Zn on Ga's site with added H near the interface of Si3N4 on the polar faces of GaN, 3.5 Å into the GaN from interface 1, the Ga face, (0001), of GaN against Si3N4 / HISS (remark: one site in one model; shallow levels aren't counted; its depth differs with its charge) / charge state with the lowest formation energy at every Fermi level in the GaN gap 0.00 e